First-principles data

Hf2BrCl5 [Amm2, orthorhombic], no spin by r2SCAN+rVV10 -> theoretical min. direct gap 0.50 eV
V2OSe2 [I4/mmm, tetragonal] by HSE06 hybrid DFT -> theoretical min. direct gap 0.79 eV
NbTe2Br6 [P-1, triclinic] by HSE06 hybrid DFT -> theoretical min. direct gap 1.33 eV
Bi2Pt2O7 [Fd-3m] by HSE06 hybrid DFT -> theoretical min. direct gap 2.26 eV, theoretical band gap with SOC 1.83 eV